{"compound": "an O vacancy near the interface of amorphous La2O3 on amorphous HfO2", "system": "4.5 Å into the amorphous La2O3 from interface 2, at a site bonded to 4 La", "method": "hybrid DFT (HSE06)", "remark": "one site in one model; not converged with the cell's size; a lower structure may be missing; this method missed its lab check", "effective correlation energy U (charge +1) [eV]": 0.86}
{"compound": "the gas-phase dissociative ionization e⁻ + OsOF4 → OsF4⁺ + O + 2 e⁻", "method": "CCSD(T)//ωB97X-D3(BJ)", "remark": "not checked against measurements; some of this molecule's thresholds have a large triples correction; a ground state's spin is unsure", "thermochemical threshold energy at 0 K [eV]": 16.11}